When boron nitride (space group P-6m2) (biaxially strained by -3% in the (0001) plane) is calculated with GFN1-xTB (tight binding) (remark: doubtful), the hole effective mass (harmonic mean over directions) is 1.735 m₀.
We ran mBJ on Mg2GaAl3O8 (space group Cm) and found that its hole effective mass (harmonic mean over directions) is 1.792 m₀.
We ran PBEsol on ordered Mg0.2Zn0.8O (space group C2/m) (biaxially strained by -1% in the (001) plane) (remark: doubtful) and found that its hole effective mass (harmonic mean over directions) is 0.865 m₀.
When YBi2O4Cl (space group P4/mmm) (uniaxial [001] strain of +2.25%) is calculated with PBE (remark: doubtful), the hole effective mass (harmonic mean over directions) is 1.048 m₀.
When MgZn5S4Te2 (space group P3m1) (biaxially strained by +4.5% in the (0001) plane) is calculated with PBEsol, the hole effective mass (harmonic mean over directions) is 0.345 m₀, the total energy per atom referenced to zero strain is 29.80 meV per atom and the direction-averaged in-plane stress σip (positive for tension) is 4.458 GPa.
We ran PBE on YLuO3 (space group R-3c) and found that its hole effective mass (harmonic mean over directions) is 0.783 m₀.
We ran rVV10 on Ga2AlBN4 (space group Cm) (remark: doubtful) and found that its hole effective mass (harmonic mean over directions) is 0.655 m₀.
When Ga3AlP3As (space group Cm) (biaxially strained by +3% in the (010) plane) is calculated with PBEsol, the hole effective mass (harmonic mean over directions) is 0.172 m₀, the total energy per atom referenced to zero strain is 19.22 meV per atom and the direction-averaged in-plane stress σip (positive for tension) is 4.873 GPa.
We ran PBE+U on BaSrTi2O6 (space group R3m) (-2% biaxial strain in the (0001) plane) and found that its hole effective mass (harmonic mean over directions) is 1.128 m₀.
We ran r2SCAN on Rh2O3(II)-type diindium trioxide (biaxially strained by +1% in the (001) plane) (remark: doubtful) and found that its hole effective mass (harmonic mean over directions) is 2.598 m₀.
When HfZrNi2Sn2 (space group R3m) (uniaxial [0001] strain of -1%) is calculated with PBE, the hole effective mass (harmonic mean over directions) is 0.588 m₀, the total energy per atom referenced to zero strain is 1.096 meV per atom and the axial stress under uniaxial loading (tensile positive) is -1.835 GPa.
When Pb2LaNbO6 (space group Pmm2) is calculated with rVV10 (remark: doubtful), the hole effective mass (harmonic mean over directions) is 1.175 m₀.